Computed values

At the optB88-vdW level, NiCo(10-10) in R-3m (5.6 Å thick layer) (remark: doubtful) shows a net magnetic moment μ of 1.2 μ_B/atom. According to rev-vdW-DF2, ZrHfSe2Te2 in Pm has an electronic density of states near the Fermi level (within about 0.4 eV) of 0.232 states/eV per atom. According to PBE+D3(BJ), a neutral Te vacancy (V_{Te}) (site 1 of 6) in Sb4Se3Te3 in Pm (pure-element reservoirs, 40-atom supercell) has a formation enthalpy of 1.4 eV. At the revPBE+D3(BJ) level, the (101) surface of copper(II) oxide (CuO) in P42/mmc (7.7 Å thick layer) shows an electronic density of states near the Fermi level (within about 0.2 eV) of 0.690 states/eV per atom. According to PBE, a 2D form of Nb4S4TeSe3 has an electronic density of states near the Fermi level (within about 0.4 eV) of 0.672 states/eV per atom. At the PBE level, the (11-20) surface of InAl2P3 in P3m1 (6.0 Å film) shows an average nearest-neighbor distance of 2.387 Å, a film thickness (nucleus to nucleus) of 4.701 Å and a smallest interatomic separation of 2.332 Å. According to PBEsol, GaHf(11-20) in P-6m2 (7.8 Å thick layer) has a vacuum work function of 3.3 eV. According to PBE, a neutral B vacancy (V_{B}) in BAlAsSb in Pmm2 (32-atom host supercell) has an electronic density of states near the Fermi level (within about 0.4 eV) of 0.201 states/eV per atom. According to PBEsol, the (10-10) surface of ScInGa2O6 in P-3m1 (11.5 Å film) has an average nearest-neighbor distance of 1.961 Å, a film thickness (nucleus to nucleus) of 10.90 Å and a smallest interatomic separation of 1.817 Å. At the r²SCAN+rVV10 level, a Cu atom occupying a Cd lattice site (Cu_{Cd}) in CdSiN2 in R3m (1 of 7 replaced) (remark: doubtful: it includes the strain energy of another functional's geometry) shows a substitution energy E_sub of -0.1 eV. At the r²SCAN+D3(BJ) level, a 2D form of palladium thiophosphate (Pd3P2S8) in P-3m1 (1-layer slab) shows a computed direct band gap of 2.123 eV. Measurements on Ta2O5 (phase not stated) find an electron affinity of 3.3 eV. At the PBEsol level, the (010) surface of tantalum(V) oxide (Ta2O5) in Pmmn (13.0 Å thick layer) shows an electron affinity (EA) of 4.7 eV. According to r²SCAN+D3(BJ), W3NbSe8 in Pmm2 has an electronic density of states near the Fermi level (within about 0.4 eV) of 0.240 states/eV per atom. According to PBE+D3(BJ), a 2D form of Janus SnSSe in P3m1 (3-layer slab) has an average nearest-neighbor distance of 2.639 Å, a height difference Δz between the highest and lowest atoms of 14.91 Å and an average interlayer spacing of 5.920 Å. According to vdW-DF, Cu2SrSb2(100) in P4/nmm (11.5 Å thick layer) has a surface energy σ of 0.6 J/m2. At the PBEsol level, PdRuSi4(11-20) in R-3m (8.1 Å thick layer) shows a vacuum work function of 4.7 eV. According to PET-MAD-S 1.6 (machine-learned potential), Mo2TaS5Se in Cm (remark: doubtful: it includes the strain energy of another functional's geometry) has a formation energy from the elements of -1.0 eV/atom. According to LDA, a 2D form of 2H-tungsten telluride (2-layer slab) has a VBM depth below vacuum of 4.7 eV. At the PBEsol level, the (110) surface of CsKMnH6 in F-43m (6.0 Å film) shows a net magnetic moment μ of 0.3 μ_B/atom. As measured, LiNbO3 (R3c) has a band gap of 4.2 eV (trigonal, single crystal). At the r2SCAN level, ferroelectric LiNbO3 in R3c shows a computed band gap of 4.0 eV. According to r2SCAN, a sheet of As2Se3 has an electron affinity (EA) of 4.5 eV. According to rVV10, a 2D form of WSeTe in P63mc (3-layer slab) (remark: doubtful) has a VBM depth below vacuum of 3.6 eV. According to r2SCAN, InCa2(010) in Pnma (8.0 Å thick layer) (remark: doubtful: it includes the strain energy of another functional's geometry) has a surface energy σ of 0.7 J/m2. At the PBEsol level, ZrRuN2 in R-3m shows a computed direct band gap of 0.621 eV.